DFT results

Compound	System	Theory	Remark	Segregation energy from an interstitial site in bulk Mo (negative if bound) (most stable site) [eV]
C at the Σ19 symmetric tilt grain boundary of bcc Mo with boundary plane (116) and tilt axis [1-10]	0.61 nm² per solute atom	PBEsol	the same calculation in r2SCAN missed its lab check	-2.54